intermetallic Mg2Ag3Cd3 in P-6m2, uniaxially strained by -1.6% along [1-100]
functional: r2SCAN
lattice parameter along the a axis: 5.974 Å
c lattice constant: 4.809 Å
density ρ: 7.837 g cm⁻³
average nearest-neighbour interatomic distance: 2.955 Å
shortest Mg–neighbor distance in the first coordination shell: 2.952 Å
maximum first-shell bond length around magnesium: 3.039 Å

CsH5P2O8 in P-1, +3% biaxial strain in the (100) plane
functional: r2SCAN
lattice parameter along the a axis: 6.772 Å
unit-cell edge length b: 8.020 Å
c lattice constant: 8.387 Å
density ρ: 2.710 g cm⁻³
average nearest-neighbour interatomic distance: 1.328 Å
shortest H–neighbor distance in the first coordination shell: 0.971 Å